DFT results

Formula	System	Theory	Remark	Result
TiF4 adsorbed on Al-terminated γ-TiAl(110) precovered with 8.8 H per nm²	1.37 nm² cell	rev-vdW-DF2	-	shortest bond from adsorbate Ti to surface Ti 2.73 Å; shortest bond from adsorbate Ti to surface Al 2.76 Å; shortest bond from adsorbate F to surface Al 1.84 Å; longest Ti-F bond length within the adsorbate 2.01 Å
TiCpCl3 adsorbed on Si-terminated C54-TiSi2(111) precovered with 17.6 Ti per nm²	1.36 nm² of surface per periodic cell	rev-vdW-DF2	the program warned about an electronic state; an adsorbed state may be short-lived; it may split as it lands	shortest bond from adsorbate Ti to surface Ti 2.78 Å; shortest bond from adsorbate C to surface Ti 2.40 Å; shortest bond from adsorbate Cl to surface Ti 2.39 Å; longest Ti-C bond length within the adsorbate 2.44 Å; longest C-C bond length within the adsorbate 1.44 Å; longest Ti-Cl bond length within the adsorbate 2.72 Å